| crystal | system | functional | remark | average bulk-based EA of the two surfaces [eV] |
|---|---|---|---|---|
| vacuum-separated HfO2 (110) slab containing 8 cation planes and constructed from the non-centrosymmetric orthorhombic structure (space group Pca2_1) | top and bottom surfaces each with 2 adsorbed H2O per 36 Å² cell, polar direction c | r²SCAN+rVV10 | not checked against measurements; sensitive to the arrangement of H; the k-mesh can miss a band edge | 1.76 |